Computed values

MnCo2Pt (Pmm2) by LDA → magnetization M 1.5 μB/atom
Pb6S3SeTe2 (C2/m, no. 12) by PBE → bulk elastic modulus 46 GPa
α-cristobalite SiO2 (P41212) by r2SCAN → ρ 2.312 g/cm3, mean nearest-neighbour distance 1.612 Å, unit-cell edge length c 6.932 Å, minimum pair distance r_min around Si sites 1.612 Å [measured: density = 2.26 g/cm³ (cristobalite, X-ray density, phase in fly ash sintered at 1200 C, X-ray diffraction), a = 4.97, c = 6.92 Å (α cristobalite)]
GeO8SiSn2 (Cmmm, no. 65) by r2SCAN (remark: doubtful: it includes the strain energy of another functional's geometry) → formation energy -2.0 eV atom⁻¹
CrLi2O3 (C2/c, no. 15) by PBE+U → magnetization M 0.3 μB/atom
Si3Sn (P3m1, no. 156), external pressure of 1.5 GPa by LDA → volume 22 Å^3/atom
CdMnSe2 (C2/m, no. 12) by PBEsol → magnetization M 0.0 μB/atom
soda niter (NNaO3), external pressure of 1.5 GPa by HSE06@PBE → calculated band gap Eg 5.2 eV
CoAg2 (P-3m1) by PBEsol (remark: not the ground state) → volume 15 Å^3/atom
Pb2S6SnZr (Cm, no. 8) by MACE-MPA-0 (machine-learned potential) (remark: doubtful: it relaxed to a cell whose proportions differ from the given one's by over 8%; without LO-TO splitting) → highest-frequency Γ mode without LO–TO splitting 392 cm^-1
CdZnS2 (P-4m2), +1% uniaxial strain along [110] by LDA → volume 21 Å^3/atom
Ca2SbPS6 (Fm-3m) by PBE → density of states within about 0.2 eV of the Fermi energy 0.475 states/eV per atom